{"compound": "cubic Y2O3", "space_group": "Ia-3", "system": "N on O's site next to a vacancy of O, charge +1", "method": "DFT-r2SCAN", "net Bader charge of one yttrium atom located 1.8 Å from the centre of the defect [e]": 2.05, "average Bader charge of 2 Y atoms 3.0 Å from the defect center [e]": 2.17, "average Bader charge of 2 Y atoms 3.1 Å from the defect center [e]": 2.16, "net Bader charge of one oxygen atom located 3.3 Å from the centre of the defect [e]": -1.48, "net Bader charge of one oxygen atom located 3.4 Å from the centre of the defect [e]": -1.48, "average Bader charge of 2 O atoms 3.6 Å from the defect center [e]": -1.45}